{"formula": "MgZn3S2Te2", "sg": "Pm", "xc": "SevenNet-0 (machine-learned potential)", "isotropic shear modulus μ (Hill approximation) [GPa]": 13.19, "E_Hill [GPa]": 36.24, "isotropic Poisson ratio (VRH)": 0.374, "longitudinal wave speed c_L in a polycrystal [km/s]": 3.857, "transverse wave speed c_T in a polycrystalline solid [km/s]": 1.731, "elastic-constant Debye temperature T_D [K]": 197.6}
{"formula": "cesium iridium hydride Cs₃IrH₆", "sg": "Fm3̄m", "xc": "DFT (PBEsol)", "isotropic shear modulus μ (Hill approximation) [GPa]": 12.93, "E_Hill [GPa]": 32.82, "elastic constant C11 [GPa]": 45.56, "elastic constant C12 [GPa]": 12.85, "elastic constant C44 [GPa]": 11.04}
{"formula": "Ca4Zn2N2BiSb", "sg": "Pm", "xc": "DFT (PBEsol)", "isotropic shear modulus μ (Hill approximation) [GPa]": 31.05, "E_Hill [GPa]": 78.01, "Γ-point frequency of the computational cell's topmost phonon branch [cm⁻¹]": 636.0, "E_mix (ref. Ca₂ZnNBi and Ca₂ZnNSb, both P21/m) [meV per atom]": 1.313, "isotropic Poisson ratio (VRH)": 0.256, "longitudinal wave speed c_L in a polycrystal [km/s]": 4.357}
{"formula": "Hf₄Fe₂PdPtSb₄", "sg": "I4̄", "xc": "HSE06 hybrid DFT", "isotropic shear modulus μ (Hill approximation) [GPa]": 77.88, "E_Hill [GPa]": 199.8, "E_mix (ref. Hf₂FePtSb₂ and Hf₂FePdSb₂, both I4̄2d) [meV per atom]": 0.342, "isotropic Poisson ratio (VRH)": 0.283, "longitudinal wave speed c_L in a polycrystal [km/s]": 4.750, "transverse wave speed c_T in a polycrystalline solid [km/s]": 2.614}
{"formula": "gold gallium telluride AuGaTe₃", "sg": "P1̄", "xc": "PET-OMat-S+D3(BJ) (machine-learned potential)", "isotropic shear modulus μ (Hill approximation) [GPa]": 13.96, "E_Hill [GPa]": 36.36, "isotropic Poisson ratio (VRH)": 0.302, "longitudinal wave speed c_L in a polycrystal [km/s]": 2.541, "transverse wave speed c_T in a polycrystalline solid [km/s]": 1.354, "elastic-constant Debye temperature T_D [K]": 147.7}
{"formula": "Ta10CoIr", "sg": "C2/m", "xc": "SevenNet-l3i5 (machine-learned potential)", "isotropic shear modulus μ (Hill approximation) [GPa]": 36.41, "E_Hill [GPa]": 103.2, "Γ-point frequency of the computational cell's topmost phonon branch [cm⁻¹]": 197.0, "E_mix (ref. Ta₅Ir and Ta₅Co, both Cmmm) [meV per atom]": 1.080, "isotropic Poisson ratio (VRH)": 0.418, "longitudinal wave speed c_L in a polycrystal [km/s]": 3.959}
{"formula": "intermetallic PdAgZn₂", "sg": "P4/mmm", "xc": "PET-MAD-S 1.6 (machine-learned potential)", "isotropic shear modulus μ (Hill approximation) [GPa]": 22.54, "E_Hill [GPa]": 62.85, "elastic constant C11 [GPa]": 130.5, "elastic constant C12 [GPa]": 79.89, "elastic constant C13 [GPa]": 98.82, "elastic constant C33 [GPa]": 96.94}
{"formula": "Ag2SeS3", "sg": "Cc", "xc": "PET-MAD-S 1.6 (machine-learned potential)", "isotropic shear modulus μ (Hill approximation) [GPa]": 11.55, "E_Hill [GPa]": 30.80, "Γ-point frequency of the computational cell's topmost phonon branch [cm⁻¹]": 383.6, "isotropic Poisson ratio (VRH)": 0.333, "longitudinal wave speed c_L in a polycrystal [km/s]": 3.125, "transverse wave speed c_T in a polycrystalline solid [km/s]": 1.564}
{"formula": "Y₂Sc₄InGaC₂", "sg": "I4/mmm", "xc": "HSEsol", "remark": "doubtful: differences from other cells or methods may come from unequal k-meshes, smearings or other settings", "isotropic shear modulus μ (Hill approximation) [GPa]": 88.29, "E_Hill [GPa]": 206.0}
{"formula": "zirconium titanium nitride ZrTi₂N₃", "sg": "P6̄2c", "xc": "MACE-MPA-0 (machine-learned potential)", "isotropic shear modulus μ (Hill approximation) [GPa]": 101.1, "E_Hill [GPa]": 266.4, "Γ-point frequency of the computational cell's topmost phonon branch [cm⁻¹]": 677.0, "E_mix (ref. TiN and ZrN, both P6̄2m) [meV per atom]": 38.96, "isotropic Poisson ratio (VRH)": 0.317, "longitudinal wave speed c_L in a polycrystal [km/s]": 8.308}
{"formula": "TaTi3Mo2", "sg": "P4/mmm", "xc": "MACE-MPA-0 (machine-learned potential)", "isotropic shear modulus μ (Hill approximation) [GPa]": 34.28, "E_Hill [GPa]": 94.62, "elastic constant C11 [GPa]": 218.8, "elastic constant C12 [GPa]": 89.90, "elastic constant C13 [GPa]": 90.19, "elastic constant C33 [GPa]": 205.3}
{"formula": "Ag3Cu7", "sg": "P4mm", "xc": "MACE-MPA-0 (machine-learned potential)", "isotropic shear modulus μ (Hill approximation) [GPa]": 32.67, "E_Hill [GPa]": 89.20, "elastic constant C11 [GPa]": 156.0, "elastic constant C12 [GPa]": 69.98, "elastic constant C13 [GPa]": 105.3, "elastic constant C33 [GPa]": 119.6}
{"formula": "intermetallic V₆CrGa", "sg": "Pm3̄", "xc": "MACE-MPA-0 (machine-learned potential)", "isotropic shear modulus μ (Hill approximation) [GPa]": 52.73, "E_Hill [GPa]": 137.9, "elastic constant C11 [GPa]": 215.4, "elastic constant C12 [GPa]": 71.09, "elastic constant C44 [GPa]": 42.67, "isotropic Poisson ratio (VRH)": 0.307}
{"formula": "Zr5NbB3C2", "sg": "C2/m", "xc": "MACE-MPA-0 (machine-learned potential)", "isotropic shear modulus μ (Hill approximation) [GPa]": 108.5, "E_Hill [GPa]": 271.3, "Γ-point frequency of the computational cell's topmost phonon branch [cm⁻¹]": 518.6, "E_mix (ref. Zr₅NbC₅ and Zr₅NbB₅, both C2/m) [meV per atom]": -19.55, "isotropic Poisson ratio (VRH)": 0.251, "longitudinal wave speed c_L in a polycrystal [km/s]": 7.263}
{"formula": "intermetallic Mg₅Hf₃", "sg": "P4/mmm", "xc": "PET-OMat-S (machine-learned potential)", "isotropic shear modulus μ (Hill approximation) [GPa]": 28.10, "E_Hill [GPa]": 71.58, "elastic constant C11 [GPa]": 118.6, "elastic constant C12 [GPa]": 20.77, "elastic constant C13 [GPa]": 36.15, "elastic constant C33 [GPa]": 63.83}
{"formula": "Cu₂MnSiS₄", "sg": "I4̄2m", "xc": "PET-OMat-S (machine-learned potential)", "isotropic shear modulus μ (Hill approximation) [GPa]": 32.76, "E_Hill [GPa]": 86.46, "elastic constant C11 [GPa]": 108.9, "elastic constant C12 [GPa]": 72.73, "elastic constant C13 [GPa]": 61.85, "elastic constant C33 [GPa]": 108.2}
{"formula": "intermetallic W₅TaMo₃", "sg": "Imm2", "xc": "EAM (force field)", "isotropic shear modulus μ (Hill approximation) [GPa]": 132.6, "E_Hill [GPa]": 343.2, "Γ-point frequency of the computational cell's topmost phonon branch [cm⁻¹]": 239.6, "E_mix (ref. W₅Mo₄ and W₅Ta₄, both I4/mmm) [meV per atom]": -13.27, "isotropic Poisson ratio (VRH)": 0.295, "longitudinal wave speed c_L in a polycrystal [km/s]": 5.339}
{"formula": "titanium iron aluminum silicide Ti₃FeAl₃Si₂", "sg": "P6̄2m", "xc": "MACE-MPA-0 (machine-learned potential)", "isotropic shear modulus μ (Hill approximation) [GPa]": 69.24, "E_Hill [GPa]": 178.3, "elastic constant C11 [GPa]": 207.9, "elastic constant C12 [GPa]": 91.05, "elastic constant C13 [GPa]": 113.3, "elastic constant C33 [GPa]": 207.4}
{"formula": "intermetallic HfTiInAl", "sg": "I4/mmm", "xc": "PET-OMAD-S (machine-learned potential)", "isotropic shear modulus μ (Hill approximation) [GPa]": 53.15, "E_Hill [GPa]": 136.3, "Γ-point frequency of the computational cell's topmost phonon branch [cm⁻¹]": 325.0, "E_mix (ref. Ti₂InAl and Hf₂InAl, both P4/mmm) [meV per atom]": 7.656, "isotropic Poisson ratio (VRH)": 0.282, "longitudinal wave speed c_L in a polycrystal [km/s]": 4.591}
{"formula": "In2Al3GaP4As2", "sg": "C2", "xc": "GFN1-xTB (tight binding)", "isotropic shear modulus μ (Hill approximation) [GPa]": 26.25, "E_Hill [GPa]": 69.83, "Γ-point frequency of the computational cell's topmost phonon branch [cm⁻¹]": 401.0, "E_mix (ref. InAl₂P₂As and InGa₂P₂As, both Imm2) [meV per atom]": -20.94, "isotropic Poisson ratio (VRH)": 0.330, "Vickers hardness H_V from an empirical formula [GPa]": 3.964}
{"formula": "Hf4ZrSe10", "sg": "C2/m", "xc": "PET-OMAD-S+D3(BJ) (machine-learned potential)", "isotropic shear modulus μ (Hill approximation) [GPa]": 32.62, "E_Hill [GPa]": 78.20, "isotropic Poisson ratio (VRH)": 0.199}
{"formula": "intermetallic Ta₂Pt₂AlIn", "sg": "P4̄m2", "xc": "PET-OMat-S (machine-learned potential)", "isotropic shear modulus μ (Hill approximation) [GPa]": 67.74, "E_Hill [GPa]": 179.1, "E_mix (ref. TaPtAl and TaPtIn, both F4̄3m) [meV per atom]": 7.517, "isotropic Poisson ratio (VRH)": 0.322, "longitudinal wave speed c_L in a polycrystal [km/s]": 4.510, "transverse wave speed c_T in a polycrystalline solid [km/s]": 2.313}
{"formula": "Sc₂AsPO₆", "sg": "R3m", "xc": "SevenNet-0 (machine-learned potential)", "isotropic shear modulus μ (Hill approximation) [GPa]": 24.04, "E_Hill [GPa]": 64.43, "elastic constant C11 [GPa]": 135.2, "elastic constant C12 [GPa]": 75.83, "elastic constant C13 [GPa]": 39.43, "elastic constant C33 [GPa]": 72.80}
{"formula": "Zn₃Hg₅Se₄Te₄", "sg": "P1", "xc": "PET-OMAD-S (machine-learned potential)", "isotropic shear modulus μ (Hill approximation) [GPa]": 16.29, "E_Hill [GPa]": 43.58, "Γ-point frequency of the computational cell's topmost phonon branch [cm⁻¹]": 207.6, "E_mix (ref. Hg₂SeTe and Zn₂SeTe, both I4̄2m) [meV per atom]": 10.32, "isotropic Poisson ratio (VRH)": 0.338, "longitudinal wave speed c_L in a polycrystal [km/s]": 3.022}
{"formula": "Ag₂Al₂Se₃Te", "sg": "C2", "xc": "DFT (PBEsol)", "isotropic shear modulus μ (Hill approximation) [GPa]": 17.85, "E_Hill [GPa]": 48.58, "isotropic Poisson ratio (VRH)": 0.360}
{"formula": "PbSiO₃", "sg": "Pm3̄m", "xc": "DFT (PBEsol)", "isotropic shear modulus μ (Hill approximation) [GPa]": 130.3, "E_Hill [GPa]": 326.6, "elastic constant C11 [GPa]": 305.7, "elastic constant C12 [GPa]": 177.7, "elastic constant C44 [GPa]": 208.9, "isotropic Poisson ratio (VRH)": 0.253, "experiment": "PbSiO3 (amorphous): Young's modulus = 44.08 GPa"}
{"formula": "Bi₃SbS₂Se₄", "sg": "Pm", "xc": "PET-OMat-S+D3(BJ) (machine-learned potential)", "isotropic shear modulus μ (Hill approximation) [GPa]": 17.87, "E_Hill [GPa]": 45.85, "Γ-point frequency of the computational cell's topmost phonon branch [cm⁻¹]": 243.7, "E_mix (ref. Sb₂SSe₂ and Bi₂SSe₂, both R3m) [meV per atom]": 1.697, "isotropic Poisson ratio (VRH)": 0.283}
{"formula": "intermetallic ZrAg₅", "sg": "P4/mmm", "xc": "EAM (force field)", "isotropic shear modulus μ (Hill approximation) [GPa]": 25.66, "E_Hill [GPa]": 70.87, "elastic constant C11 [GPa]": 129.6, "elastic constant C12 [GPa]": 67.05, "elastic constant C13 [GPa]": 96.65, "elastic constant C33 [GPa]": 119.5}
{"formula": "CsKO₈Br₂", "sg": "R3̄m", "xc": "r2SCAN meta-GGA", "isotropic shear modulus μ (Hill approximation) [GPa]": 6.27, "E_Hill [GPa]": 16.69, "elastic constant C11 [GPa]": 24.95, "elastic constant C12 [GPa]": 10.99, "elastic constant C13 [GPa]": 13.55, "elastic constant C33 [GPa]": 21.99}
{"formula": "Ru₂B₃C", "sg": "Fmm2", "xc": "MACE-MPA-0 (machine-learned potential)", "isotropic shear modulus μ (Hill approximation) [GPa]": 153.4, "E_Hill [GPa]": 393.8, "Γ-point frequency of the computational cell's topmost phonon branch [cm⁻¹]": 678.8, "isotropic Poisson ratio (VRH)": 0.283, "longitudinal wave speed c_L in a polycrystal [km/s]": 8.061, "transverse wave speed c_T in a polycrystalline solid [km/s]": 4.433}
{"formula": "MgHg₅SeTe₅", "sg": "Cm", "xc": "PET-OMat-S (machine-learned potential)", "isotropic shear modulus μ (Hill approximation) [GPa]": 13.38, "E_Hill [GPa]": 35.38, "isotropic Poisson ratio (VRH)": 0.322}
{"formula": "perovskite KTaO₃", "xc": "SevenNet-l3i5+D3(BJ) (machine-learned potential)", "isotropic shear modulus μ (Hill approximation) [GPa]": 116.3, "E_Hill [GPa]": 289.8, "isotropic Poisson ratio (VRH)": 0.246, "longitudinal wave speed c_L in a polycrystal [km/s]": 7.073, "transverse wave speed c_T in a polycrystalline solid [km/s]": 4.104, "elastic-constant Debye temperature T_D [K]": 578.2, "experiment": "shear modulus = 124 GPa, Young's modulus = 316 GPa, Poisson's ratio = 0.27, Debye temperature = 311 K (single crystal)"}